When non-crystalline Si$_{23.7}$Ca$_{14.5}$O$_{61.8}$ is calculated with r²SCAN+rVV10 (remark: a learned potential made the glass), the harmonic c$_{V}$ at 100 K is 0.288 J/g·K, the harmonic c$_{V}$ at 150 K is 0.441 J/g·K, the harmonic c$_{V}$ at 200 K is 0.561 J/g·K, the harmonic c$_{V}$ at 250 K is 0.656 J/g·K, the harmonic c$_{V}$ at room temperature is 0.733 J/g·K and the harmonic c$_{V}$ at 400 K is 0.845 J/g·K.
When non-crystalline Si$_{24.1}$Ge$_{6.9}$Sr$_{3.4}$O$_{65.5}$ is calculated with r²SCAN+rVV10 (remark: a learned potential made the glass), the harmonic c$_{V}$ at 500 K is 0.793 J/g·K and the harmonic c$_{V}$ at 600 K is 0.840 J/g·K.
When amorphous Hf90Nb10 oxide is calculated with r²SCAN+rVV10 (remark: a learned potential made the glass), the harmonic c$_{V}$ at 100 K is 0.118 J/g·K, the harmonic c$_{V}$ at 150 K is 0.177 J/g·K, the harmonic c$_{V}$ at 200 K is 0.223 J/g·K, the harmonic c$_{V}$ at 250 K is 0.258 J/g·K, the harmonic c$_{V}$ at room temperature is 0.283 J/g·K and the harmonic c$_{V}$ at 400 K is 0.316 J/g·K.
When amorphous Al80Li20 oxide is calculated with r²SCAN+rVV10 (remark: a learned potential made the glass), the harmonic c$_{V}$ at 100 K is 0.249 J/g·K, the harmonic c$_{V}$ at 150 K is 0.439 J/g·K, the harmonic c$_{V}$ at 200 K is 0.608 J/g·K, the harmonic c$_{V}$ at 250 K is 0.746 J/g·K, the harmonic c$_{V}$ at room temperature is 0.855 J/g·K and the harmonic c$_{V}$ at 400 K is 1.00 J/g·K.